Crystal; Space group; Case; Theory; Remark; Result
GaN; -; pair made of gallium-site iron and nitrogen-site fluorine, charge +2, spin 5/2, about Cs symmetry, nucleus: Ga with 4 N at 1.94 to 1.95 Å, 3.23 Å from the atom with the most spin; PBEsol on HSE06 geometries; -; "⁶⁹Ga quadrupolar coupling constant CQ -6.30 MHz; Voronoi atomic spin population ρ 0.019 electrons"
OH-terminated m-HfO2(001) (7.6 bridging OH nm⁻²); -; "surface O atom (bonded to 2 Hf, and to Hf of the adsorbate; 0.6 Å below the adsorbate-free surface's top heavy atom; one of 2 alike) beside the adsorbed product of the step O-Hf(C5H5)(NMe2)2* + H2O → O-Hf(C5H5)(NMe2)(OH)* + HNMe2 (earlier: HfCp(NMe2)3 binds at O-H and loses NMe2 as HNMe2), surface coverage 0.95 nm⁻²"; HSE06 ΔSCF on r²SCAN+rVV10 geometries; "its lab check passed, but had no case like this; the product may have lower forms"; "BE(O 1s) relative to E_vac of the surface prior to adsorption (single-line experimental calibration) 535.02 eV; O 1s CLS relative to the substrate component -0.30 eV"
gaseous SeEtF; -; name: ethylfluoroselenium; binary-encounter-Bethe (BEB) theory on G0W0 levels//ωB97X-D3(BJ); not checked against measurements; "electron collisional ionisation rate coefficient in a Maxwellian plasma with kT_e = 2 eV 3.3e-16 m³/s; electron collisional ionisation rate coefficient in a Maxwellian plasma with kT_e = 3 eV 2.4e-15 m³/s; electron collisional ionisation rate coefficient in a Maxwellian plasma with kT_e = 5 eV 1.5e-14 m³/s; electron collisional ionisation rate coefficient in a Maxwellian plasma with kT_e = 10 eV 7.5e-14 m³/s"
AlH2(CH2CHCH2) surface species on a Ni2Al3(10-11) slab with aluminum termination; -; -; detailed balance with unit sticking on rev-vdW-DF2; this method missed its lab check on binding energies; "desorption rate constant at 200 °C, log10(k/s⁻¹) -8.7; desorption rate constant at 300 °C, log10(k/s⁻¹) -3.8; desorption rate constant at 400 °C, log10(k/s⁻¹) -0.4"
W in place of one Ta atom 0.9 Å below the N-terminated ε-TaN(10-11) surface; -; -; rev-vdW-DF2; this method missed its lab check on pure metals; "substitution energy of W for Ta relative to bulk W and bulk Ta 1.43 eV; segregation energy E_seg with respect to the same type of site at a depth of 3.3 Å (negative if this site is favoured) 0.01 eV"
rutile (TiO2); -; titanium-site technetium, M_tot = 2 μ_B at q = +1, M_tot = 3 μ_B at q = 0; DD-r²SCAN; "depends on the cell's size; from an extrapolated curve; such barriers missed their lab check, and real ones can be far lower"; ΔEb for electron capture, q = +1 (classical, from potential energy curves along the configuration coordinate) 0.34 eV
AlN; -; pair made of a nitrogen vacancy defect and aluminum-site lithium, charge 0, spin 1/2, about Cs symmetry, nucleus: Al with 3 N at 1.84 to 1.85 Å, with the most spin, mean of 2 alike; HSE06; the isotropic part lacks core polarization; "isotropic component of the aluminum-27 hyperfine interaction 88.7 MHz; axial part b of the aluminum-27 hyperfine interaction (A∥ = A_iso + 2b) 15.5 MHz"
CuAl; C2/m; N at a vacancy of Cu near Cu on Al's site, replacing one 2d Al atom, cell with β = 125°; LAK + defect scattering theory; "not checked against measurements; probably only metastable against splitting into two defects"; isotropic average of the dilute-limit defect resistivity per at.% 25.9 μΩ cm per at.%
decomposition of surface-bound cyclo[CH(SiH)CHCHCHCH] to surface cyclopentadienyl and surface SiH on Mo5Si3(110) terminated by Si; -; -; rev-vdW-DF2; this method missed its lab check; activation barrier relative to the adsorbed reactant 0.91 eV
rearranged form of amorphous SiO2 with OH; -; one impact of a neutral 25 eV Ar atom, incident along the normal, on a line that passes 1.06 Å from O 2.2 Å below the top and 1.50 Å from Si 2.4 Å below the top, slab at 0 K, depths below the host's highest atom, negative above it; r²SCAN molecular dynamics; "the total energy wasn't well conserved; one trajectory, not a mean; a learned potential made the glass"; ΔE_pot at 270 fs 9.87 eV
complex of one oxygen vacancy and 2 hydrogen atoms near the m-HfO2(001)/a-SiO2 interface; -; distance from interface 1 into the amorphous SiO2: 2.0 Å; HISS; "one site in one model; the same calculation in HSE06 missed its lab check"; thermodynamic transition level ε(+2/0) referenced to the valence band maximum of monoclinic HfO2 4.77 eV
amorphous In-Ga-Zn oxide (In:Ga:Zn = 10:1:1); -; "O atom (bonded to 2 In and 1 Ga; 1.92 Å from the defect) at an O vacancy (charge +2; the missing O was bonded to 3 In and 1 Ga; nearest metals Ga at 2.0 Å, In at 2.3 Å, In at 2.4 Å, In at 2.9 Å and In at 3.5 Å)"; HSE06 on r²SCAN geometries; "such values missed their lab check; a learned potential made the glass; includes a lasting rearrangement of the glass"; electric quadrupole coupling constant C_Q of the O-17 nucleus 6.22 MHz